First-principles data

AgPF6 (R-3m); r²SCAN+rVV10; electron effective mass m* 0.59 m_0
ThHfN2Te (P21/m, No. 11); DFT-r2SCAN; electron effective mass m* 0.89 m_0
Sc2Se2S (C2/m); DFT-r2SCAN; electron effective mass m* 1.00 m_0
C9H7AgBF4N7 (P21/m); r²SCAN+rVV10; electron effective mass m* 4.40 m_0
SrZnOSe (Pnma, No. 62); DFT-r2SCAN; electron effective mass m* 0.25 m_0
BaCaBi4O8 (R3m); DFT-r2SCAN; electron effective mass m* 0.73 m_0
FrRuCl6 (R-3m, No. 166); r²SCAN+rVV10; electron effective mass m* 1.90 m_0
Ag2HfTe3 (P21/m); r²SCAN+rVV10; electron effective mass m* 0.47 m_0
K2Ag2PuSe4 (C2/m, No. 12); r²SCAN+rVV10; electron effective mass m* 7.10 m_0
NaY2US6 (R3, No. 146); r²SCAN+rVV10; electron effective mass m* 7.60 m_0
C14H14MnN10 (P-1, No. 2); r²SCAN+rVV10; electron effective mass m* 13.00 m_0
SrSnBr4 (P2/m, No. 10); r²SCAN+rVV10; electron effective mass m* 0.79 m_0